First-principles data

Formula; Case; Method; Remark; Initial-state O 1s core-level shift (CLS) from the mean O binding energy in the defect-free film [eV]; Initial-state O 1s core-level shift (CLS) from the same atom's binding energy in the pristine structure [eV]
a-InGaZnO4 cooled at a rate of 270 × 10¹² K/s; "O atom (bonded to 1 In, 1 Ga and 2 Zn; 2.81 Å from the defect) at an O vacancy with one H 2.3 Å away (charge -1; as H on metal; the missing O was bonded to 2 In and 2 Zn; the metals nearest to the vacant site are Zn at 1.6 Å, In at 1.8 Å, Zn at 1.9 Å, In at 2.3 Å and Ga at 3.4 Å)"; r2SCAN meta-GGA; "not checked against measurements; a learned potential made the glass; it may ionize in a larger cell; metals trap two of the electrons, and in HSE06 such forms are almost never as stable as charge +1; without the cell's charged background, about 0.2 eV higher per unit of positive charge; with the core hole its sign may differ"; -0.05; -0.10